[r²SCAN-D4/SMD//B3LYP-D4] cleavage of the Si-C bond of SiF3-CH2NH2 by water in aqueous solution, with SiF3-CH2NH2 as a cluster model of a low-k film as made or after a plasma, microsolvated by 3 additional waters, in pure water, associative channel (remark: this method missed its lab check): G_rel of the product complex (25 °C, reference: infinitely separated reactants) = -168.2 kJ/mol
[r²SCAN molecular dynamics] initially bare Ru(0001), then modified (added O: 5.3 per nm²), recoil ejection of Ru from the surface, kick along the outward normal to the Ru atom, which has 9 Ru-Ru and 2 Ru-O bonds to the surface and lies 1.21 Å below the highest atom, 0.76 nm² cell at 0 K, one trajectory after a recoil of 11.19 eV: sphere-integrated magnetic moment on the Ru after 13.1 fs = 0.00 μ_B, sphere-integrated magnetic moment on the Ru after 24.27 fs = 2.01 μ_B, sphere-integrated magnetic moment on the Ru after 38.78 fs = 2.82 μ_B, sphere-integrated magnetic moment on the Ru after 51.82 fs = 2.97 μ_B, sphere-integrated magnetic moment on the Ru after 69.2 fs = 2.86 μ_B, sphere-integrated magnetic moment on the Ru after 87.2 fs = 2.85 μ_B
[r²SCAN] Ti2AlN (space group P63/mmc), Mn migration by the vacancy mechanism, on Al's site, paired with a vacancy of Al (remark: not checked against measurements): vacancy–solute binding energy, positive for attraction = -0.02 eV
[optB88-vdW//rev-vdW-DF2] N(CH3)3(ads) on RuAl(110), mixed Al–Ru termination, surface cell area 1.01 nm² (remark: not checked against measurements): integral adsorption energy per adsorbate at 1.0 nm⁻² (negative if bound) = -1.16 eV, integral adsorption energy per adsorbate at 2.0 nm⁻² (negative if bound) = -1.12 eV
[ωB97M-V/SMD//B3LYP-D4] third activated complex formed as the OH⁻ ion breaks the Si–N bond of SiF3-NHSiH3 (a cluster mimicking silicon nitride) in aqueous solution, 6 further explicit waters, etchant at 1 mol/L, associative path; at this point: 2 H transfers: Wiberg index of the scissile Si–N bond to the leaving group = 0.52, IAO charge on the central Si atom = 1.91 e, IAO charge q(N) of the leaving atom = -1.07 e
[PBEsol on HSE06 geometries] monoclinic zirconia (space group P21/c), chlorine-vacancy pair (ClO–VO), charge +2, spin 1/2, on the O site with 3 Zr at a mean 2.09 Å and the O site with 3 Zr at a mean 2.09 Å, about C1 symmetry, nucleus: Zr with 6 O at 2.03 to 2.28 Å, 3.48 Å from the atom with the most spin (remark: not checked against measurements): ⁹¹Zr quadrupole coupling constant CQ = -55.8 MHz
[ωB97M(2) with measured sublimation enthalpies] reaction Ir(acac)3(g) + 9 H2O(g) → Ir(s) + 15 CO(g) + 39/2 H2(g), acac: acetylacetonate (remark: the same calculation in ωB97M-V missed its lab check): ΔH_rxn(298 K) = 17.18 eV
[PBEsol on HSE06 geometries] bixbyite indium oxide, technetium-for-indium substitution (TcIn), charge +2, spin 1, on the In site with 6 O at a mean 2.19 Å, about C2 symmetry, nucleus: In with 6 O at 2.12 to 2.31 Å, 3.38 Å from the atom with the most spin, mean of 2 alike: ¹¹⁵In nuclear quadrupole coupling constant = 127 MHz, spin-up minus spin-down electron count in the atom's Voronoi cell = 0.014 electrons
[r²SCAN+rVV10//rev-vdW-DF2] Si3H8* + I* → SiH3SiH2SiH2* + HI* at the Si-terminated (10-12) facet of NbSi2 with 5.2 I per nm² already preadsorbed, surface cell area 1.53 nm² (remark: the same calculation in rev-vdW-DF2 missed its lab check on clean surfaces' barriers; the layer rearranges into a higher form than its reference, and a lower one may exist; the barrier may be too high, as the path starts above the reactants' lowest state; the surface itself rearranges): Ea,rev (from separately adsorbed products) = 1.46 eV
[HISS] a-In-Ga-O (In:Ga = 3:1) containing an O_i defect, site whose q = 0 relaxed structure is a peroxide, cation distances 2.11 Å (In) and 2.13 Å (In) for one O, 2.12 Å (In) and 2.14 Å (Ga) for the other (remark: a learned potential made the glass; not checked against measurements, and a related check on crystals missed; one site in one model; includes a lasting rearrangement of the glass): Ec − ε(0/2-) = 1.31 eV, ε(0/2-) − Ev = 1.87 eV
[PBEsol on r²SCAN geometries] pristine Si(100) in the p(2×2) buckled-dimer reconstruction after an uptake of 10.2 Br atoms nm⁻², recoil ejection of Br from the surface, Br recoil perpendicular to and away from the surface, outermost site, 1 Br–Si surface bond, cell area 1.18 nm², 0 K (remark: the same calculation in r2SCAN missed its lab check on differences between elements' cohesive energies): ΔE for removal of neutral Br to infinity (all atoms frozen) = 3.77 eV
[HISS] C vacancy near the SiO2/4H-SiC(1-100) interface, 0.2 Å into 4H-SiC from interface 2, site bonded to 1 O + 3 Si (remark: one site in one model; the defect moves or rebonds away from this site; includes a wider rearrangement of the stack; the same calculation in HSE06 missed its lab check): thermodynamic transition level ε(+2/0) relative to the 4H-SiC valence band maximum = 0.58 eV
[ωB97M-V//ωB97X-D3(BJ)] gas-phase ion-pair formation e⁻ + ScH(OiPr)2 → Sc(OiPr)2⁺ + H⁻ + e⁻ (remark: not checked against measurements): minimum energy thermochemically required for the reaction at 0 K = 7.88 eV
[ωB97X-D3(BJ)] transition state for the protolysis reaction ZrCl4 + CH3CH(CH3)OH → Zr(CH3CH(CH3)O)Cl3 + HCl in the gas phase, on the singlet potential energy surface: forming H–Cl bond length = 1.42 Å, Mayer bond index for the forming H-Cl bond = 0.69
[r²SCAN] amorphous In-Zn mixed oxide with a molar In-to-Zn ratio of 1:2, O atom (bonded to 1 In and 3 Zn; 3.25 Å from the defect) at an O vacancy (charge 0; the missing O was bonded to 2 In and 2 Zn; nearest metals In at 1.5 Å, Zn at 1.9 Å, Zn at 2.4 Å, In at 2.5 Å and Zn at 2.9 Å) (remark: such values missed their lab check; a learned potential made the glass; includes a lasting rearrangement of the glass): ¹⁷O C_Q = 3.05 MHz, asymmetry parameter of the nuclear quadrupole interaction = 0.17
[LAK with a full core hole on r²SCAN geometries] amorphous InGaZnO4 of low density (5.24 g/cm³), O atom (of a hydroxyl; neighbours Zn at 2.03 Å (which has 4 O), Zn at 2.08 Å (4 O), Zn at 2.10 Å (4 O); H at 0.966 Å; 0.97 Å from the defect) at interstitial H (charge +1; as a hydroxyl; nearest metals Zn at 2.7 Å, Zn at 2.7 Å, Zn at 2.7 Å, Zn at 3.5 Å and In at 3.8 Å), 1 eV broadening, energy scale calibrated to ZnO's measured peak (remark: not checked against measurements; a learned potential made the glass): oxygen K-edge photoabsorption cross section at peak 1 of 3 = 1.53 Mb, σ_peak (O K-edge, 2nd of 3 peaks) = 0.50 Mb, photoabsorption cross-section σ at the 3rd of 3 O K-edge peaks = 0.50 Mb
[HSE] O vacancy near the SiO2/strained-Si0.75Ge0.25(110) interface, strain set by Si, at a depth of 0.3 Å in amorphous SiO2 from interface 1, 2-fold coordinated by Si (remark: one site in one model; includes a wider rearrangement of the stack; this method missed its lab check): Hubbard U of the defect level, U_eff, with q = -1 as the middle charge state = -1.66 eV
[r²SCAN] a regular Si-Si bond with added F near the interface of SiO2 on relaxed Si0.25Ge0.75(001), 0.7 Å into the Si0.25Ge0.75 from interface 2 (remark: one site in one model; the passivant doesn't stay bonded at the defect; the defect moves or rebonds away from this site; not checked against measurements): passivation energy referenced to molecular F2 (negative = exothermic, EF at mid-gap of Si0.25Ge0.75) = -3.52 eV, HF-based passivation reaction energy with 1/2 H2 by-product (negative if exothermic), Fermi energy at mid-gap of Si0.25Ge0.75 = -0.70 eV
[GGA-PBEsol] hydroxylated (-111)-oriented monoclinic HfO2 surface with 2.3 × 10¹⁴ terminal and 2.3 × 10¹⁴ bridging OH per cm², band of the Si-O stretch of O bonded to Hf and Si (one mode per cell) at the reacting site after the step O-H* + Si2Cl6 → O-Si(SiCl3)Cl2* + HCl (SiCl3 = trichlorosilyl), cell area 1.3 nm² (remark: not checked against measurements; the product may have lower forms): IR band intensity per simulation cell (electric field along the surface normal) = 68 km/mol
[ωB97M-V/SMD//B3LYP-D4] aqueous-phase Ga–N bond scission by HF + H3O⁺ in the GaN model cluster Ga(OH)F(H2O)-NHGa(OH)2(H2O), explicit solvation by 3 extra waters, 1 molar etchant in preassociated form, bond from metal to entering group formed first (remark: this method missed its lab check; the change with temperature is unreliable; the metal has fewer neighbors than in many solids, so may react far more easily than its film; the metal may hold too few waters; ωB97M-V's barriers on metals are below measured ones; forms with a further bridge, which can be much lower, were left out): Gibbs free energy barrier at 80 °C (largest rise from the reactants or any preceding minimum) = 73.6 kJ/mol, common logarithm of the transition-state theory (TST) rate per bond per second with 1 molar pre-associated etchant at 80 °C = 2.0
[r²SCAN+rVV10] single Au atom adsorbed at a close-packed step of Al(100): distance to the closest Al atom at the foot of the step = 2.51 Å, magnitude of the Hirshfeld spin moment at the step's foot = 0.00 μ_B
[r²SCAN+rVV10 with spin–orbit coupling] pair of neighbouring Cl_S substitutional defects in the same plane of a free-standing 2H-MoS2 monolayer (remark: such values missed their lab check): ε(0/-) − Ev = 2.04 eV, Ec − ε(0/-) = -0.32 eV, absolute (0/-1) transition level (vacuum level = 0) = -4.08 eV
[HISS + transition-state theory with a kT/h prefactor] near-interface Ge dangling bond backed by three Ge, HfO2 on Ge(001), 0.7 Å into the Ge from interface 2, the lower (001) face of Ge against HfO2, total charge +1, reaction: Ge-H → bare Ge + H in a nearby bond (remark: one path at one site in one model; an end point may not be fully relaxed; a carrier stays in the bands, so the reacting atoms have another charge; not checked against measurements): common logarithm of the forward rate coefficient in s⁻¹, with zero-point correction, at 125 °C = -10.6, common logarithm of the forward rate coefficient in s⁻¹, with zero-point correction, at 400 °C = -0.8
[PBEsol ΔSCF on r²SCAN geometries] corundum (alumina), chlorine-gallium pair (ClO–GaAl), charge +1, atom: Ga with 5 O at 1.82 to 2.16 Å and 1 Cl at 2.30 Å, part of the defect (remark: such values missed their lab check, which had only other elements): Ga 2p core-level binding energy shift relative to substitutional Ga on the Al site in charge state 0 = 0.70 eV
[RPBE//rev-vdW-DF2] Pt(CH3)3Cp adsorbed on Si-terminated PtSi(011) (axes b < a < c) precovered with 3.8 N(CH3)2 per nm², 1.58 nm² cell (remark: the same calculation in rev-vdW-DF2 missed its lab check on clean surfaces; it binds differently on the clean surface): E_ads − E_ads(clean surface), positive if weaker = 0.26 eV
[PBEsol on HSE06 geometries] diamond (carbon), germanium-sulfur pair (GeC–SC), charge -1, spin 1/2, about Cs symmetry, nucleus: Ge with 3 C at 1.77 to 1.78 Å and 1 S at 1.98 Å, part of the defect, 2.71 Å from the atom with the most spin (remark: the isotropic part lacks core polarization): isotropic hyperfine coupling A_iso of the ⁷³Ge nucleus = -17.4 MHz, anisotropic ⁷³Ge hyperfine coupling constant b (A∥ = a + 2b) = -0.19 MHz
[RPBE on rescaled r²SCAN geometries] TiAlN2 (space group I41/amd), P bound to the Al vacancy, 3-fold N-coordinated P, single Ti-on-Al antisite, vacancy formation counted, reference PH3 minus H2 for P, pure Al for the removed atom (remark: not checked against measurements): heat of solution without zero-point correction = 4.40 eV, impurity solution energy after r2SCAN zero-point correction = 4.24 eV
[r²SCAN] tetragonal rutile tin dioxide, nitrogen-nitrogen pair (NO–NO), charge +2, C1 symmetry, atom: the other of the defect's two N, with 1 N and 2 Sn as neighbours: on-site force constant along the stiffest axis (all other atoms fixed) = 45.8 eV/Å², on-site IFC (intermediate axis, other atoms fixed) = 14.3 eV/Å², lowest eigenvalue of the single-atom Hessian (all other atoms frozen) = 7.31 eV/Å²
[DD-r²SCAN] wurtzite GaN (space group P63mc), Cd on Ga's site next to a vacancy of Ga, net spin 2 μB at charge 0 and 3 μB at charge -1, in a metastable form at charge 0 (remark: the same atoms are lower as another defect; may be a broken-symmetry spin state; the spin is unsure; such values missed their lab check): vertical luminescence energy for conduction-band electron capture, initial defect charge 0 = 1.86 eV, E_opt (vertical), electron photoionization to the conduction band from charge -1 = 2.92 eV, vertical emission energy for radiative capture of a hole by the defect in charge state -1 = 0.77 eV, vertical optical transition energy for hole ionization at q = 0 = 1.83 eV
[GGA-PBEsol] adsorbed Au3 cluster on the basal plane of monolayer 1T-SnS2, most stable structure located, not reacted with the substrate (remark: the same calculation in r2SCAN+rVV10 missed its lab check; a much lower form may have been missed; rests on an intact structure that is metastable against reacting with the surface; the flat form may be barely stable, or a saddle): energy gain per atom on clustering of isolated adatoms (positive if clustering is favorable) = 0.61 eV, E_detach (one atom to an isolated adatom) = 1.34 eV
[r²SCAN+rVV10//rev-vdW-DF2] CH2CC adsorbed on the Co/Si-terminated CoSi2(110) surface (remark: the same calculation in rev-vdW-DF2 missed its lab check): formation energy (reference species: CH4(g), H2(g)) = 4.38 eV
[HSE06 on r²SCAN geometries] amorphous Ga-Zn mixed oxide with a molar Ga-to-Zn ratio of 2:1, Zn atom (bonded to 4 O; 3.97 Å from the defect) at an O vacancy holding one H (charge +1; as H on metal; the missing O was bonded to 2 Ga and 1 Zn; nearest metals Ga at 1.7 Å, Zn at 2.0 Å, Ga at 2.5 Å, Zn at 2.9 Å and Ga at 3.1 Å) (remark: such values missed their lab check; a learned potential made the glass; includes a lasting rearrangement of the glass; the sign means little, as η is near 1): C_Q (e²qQ/h) of ⁶⁷Zn = -21.2 MHz